## gas-phase reaction Al(CH3)Br2 → Al(CH3)Br + Br
ωB97M-V//PBE0-D3(BJ) results
remark: not checked against measurements
enthalpy of reaction at 298 K: 422.5 kJ/mol

## vapor-phase conversion of MoCl5 and AlH(CH3)2 into MoHCl4 and Al(CH3)2Cl by exchange of ligands
CCSD(T)//ωB97X-D3(BJ) results
remark: not checked against measurements
ΔH_rxn at 298 K: -117.2 kJ/mol

## gas-phase reaction TaO(NMe2)3 → Ta(O)H(NMe2)2 + MeN=CH2
r²SCAN-D4//PBE0-D3(BJ) results
remark: not checked against measurements
enthalpy of reaction at 298 K: 191.6 kJ/mol

## gas-phase reaction ZnCl(OtBu) → ZnCl(OH) + Me2C=CH2
PBE0-D3(BJ) results
remark: not checked against measurements
enthalpy of reaction at 298 K: 63.9 kJ/mol
ΔS of reaction at T = 298 K and p = 1 bar: 173 J/(mol K)

## the gas-phase reaction SiF3(NHEt) → SiF3(NH2) + C2H4
ωB97M-V//PBE0-D3(BJ) results
remark: not checked against measurements
enthalpy of reaction at 298 K: 66.1 kJ/mol
ΔG (298 K, 1 bar): 19 kJ/mol
ΔG (500 K, 1 bar): -14 kJ/mol
ΔG (700 K, 1 bar): -48 kJ/mol

## the gas-phase reaction BiH3 + NH3 → BiH2(NH2) + H2
r²SCAN-D4//PBE0-D3(BJ) results
remark: not checked against measurements
enthalpy of reaction at 298 K: 40.8 kJ/mol

## gas-phase reaction HF + cyclo[OSiH2OSiH2] → HOSiH2OSiH2F, second reactant: a molecular model of a siloxane ring of two Si; surface modeled: silica
PW6B95-D3(BJ)//ωB97X-D3(BJ) results
remark: not checked against measurements
ΔH_rxn at 298 K: -160.4 kJ/mol

## gas-phase reaction WCl5 + Si(NH2)4 → W(NHSi(NH2)3)Cl4 + HCl, second reactant: a molecular model of an amino group; surface modeled: silicon nitride
ωB97M-V//ωB97X-D3(BJ) results
remark: not checked against measurements; the new group bends back onto the metal, which a surface may not allow; strong spin-orbit coupling is left out
ΔH_rxn at 298 K: -81.8 kJ/mol
Gibbs free energy of reaction at 100 °C and 1 bar: -71.7 kJ/mol
Gibbs free energy of reaction at 200 °C and 1 bar: -68.5 kJ/mol
Gibbs free energy of reaction at 300 °C and 1 bar: -65.4 kJ/mol
Gibbs free energy of reaction at 400 °C and 1 bar: -62.2 kJ/mol

## gas-phase reaction CHCCHCCHCHO → CHCCCCHCHO + H
r²SCAN+rVV10//PBE0-D3(BJ) results
remark: not checked against measurements
enthalpy of reaction at 298 K: 303.3 kJ/mol

## gas-phase reaction TiCl3(OiPr) → TiCl3(OH) + propene
ωB97M-V//PBE0-D3(BJ) results
remark: not checked against measurements
enthalpy of reaction at 298 K: 87.2 kJ/mol
ΔG (298 K, 1 bar): 32 kJ/mol
ΔG (500 K, 1 bar): -9 kJ/mol
ΔG (700 K, 1 bar): -50 kJ/mol

## insertion reaction MoO2Cl2 + SiCl2 → MoO2(SiCl3)Cl in the gas phase
ωB97M-V//ωB97X-D3(BJ) results
remark: this method missed its lab check on transition metals' reaction enthalpies; a species has a lower, rearranged form
ΔH_rxn at 298 K: -112.2 kJ/mol
Gibbs free energy of reaction at 100 °C and 1 bar: -50.2 kJ/mol
Gibbs free energy of reaction at 200 °C and 1 bar: -32.3 kJ/mol
Gibbs free energy of reaction at 300 °C and 1 bar: -14.4 kJ/mol
Gibbs free energy of reaction at 400 °C and 1 bar: 3.6 kJ/mol

## gas-phase oxidative addition Mo(CH2CHCH2)Cp(CO) + SiH4 → MoH(CH2CHCH2)(SiH3)Cp(CO)
PBE0-D3(BJ)//ωB97X-D3(BJ) results
remark: the same calculation in ωB97M-V missed its lab check on transition metals' reaction enthalpies; the bond is only partly broken in the product
ΔH_rxn at 298 K: -133.6 kJ/mol

## gas-phase reaction RhH(CO)4 → Rh(CO)4 + H
PBE0-D3(BJ) results
remark: not checked against measurements
enthalpy of reaction at 298 K: 269.0 kJ/mol
molar reaction entropy at 298 K, 1 bar: 114 J/(mol K)

## gas-phase reaction SiH3(NsBu2) + H2O → SiH3(OH) + HNsBu2
CCSD(T)//PBE0-D3(BJ) results
remark: not checked against measurements
enthalpy of reaction at 298 K: -42.9 kJ/mol

## gas-phase reaction Hf(CH3O)3Cp + Si(OH)(NH2)3 → Hf(OSi(NH2)3)(CH3O)3 + CpH, second reactant: a molecular model of a silanol on nitride; surface modeled: silicon nitride
PBE0-D3(BJ)//ωB97X-D3(BJ) results
remark: not checked against measurements; the new group bends back onto the metal, which a surface may not allow
ΔH_rxn at 298 K: -18.2 kJ/mol

## gas-phase reaction PMe3 + NH3 → PMe2(NH2) + CH4
ωB97M(2)//PBE0-D3(BJ) results
remark: not checked against measurements
enthalpy of reaction at 298 K: -21.8 kJ/mol